Simulation summary

Calculations on NiSe [#131] (uniaxially strained by +1.5% along [001]) with PET-OMat-S (machine-learned potential) (remark: without LO-TO splitting) yield a highest phonon wavenumber at q = 0 (without LO–TO splitting) of 299 1/cm.

With DFT-PBEsol, we obtain for ordered CeCd0.5Hg0.5O3 [#155] ((11-20) plane strained biaxially by +3.6%, remaining dimensions unchanged) a calculated band-gap energy of 1.78 eV.

With DFT-PBEsol, we obtain for Au2AgInSn4 [#31] (at a pressure of 0.5 GPa) a V/N of 23.7 A^3/atom.

With DFT-PBE, we obtain for TiVO4 [#7] ((001) in-plane biaxial strain of +0.75%) a distance from V to its farthest first-shell neighbor of 2.056 angstrom and a relative change in the (001) interplanar spacing of -0.520 %.

With DFT (LDA), we obtain for ordered In0.25Ga0.75Se0.75S0.25 [#156] ((0001) in-plane biaxial strain of -1%) a calculated band-gap energy of 0.71 eV.

Calculations on IrMoO5 [#38] with DFT-PBE yield a N(E) within ~0.2 eV of E_F of 0.268 states/eV per atom.

Calculations on BC2P [#25] with SevenNet-l3i5 (machine-learned potential) (remark: doubtful: it relaxed to a cell whose proportions differ from the given one's by over 8%) yield a V/N of 8.5 A^3/atom.

Calculations on PtNiSi2 [Cc] with DFT-PBE yield a mass density of 9.284 g/cm³, an avg. NN distance r_NN of 2.355 angstrom, a unit-cell parameter a of 6.978 angstrom, a length of lattice vector b of 10.82 angstrom, a unit-cell parameter c of 6.795 angstrom and a ∠(a, c) of the conventional cell of 120.2 deg.